Simulation summary

- zincblende SiC, B replacing C complexed with a C vacancy defect, 3C polytype, charge 0, spin 1/2, about Cs symmetry, nucleus: C with 4 Si at 1.86 to 1.89 Å, 3.72 Å from the atom with the most spin, mean of 2 alike: HSE06 hybrid DFT principal ¹³C hyperfine value (smallest in size) 12.6 MHz, principal ¹³C hyperfine value (middle in size) 12.7 MHz, principal ¹³C hyperfine value (largest in size) 21.0 MHz, core-polarization part of the isotropic ¹³C hyperfine coupling -2.47 MHz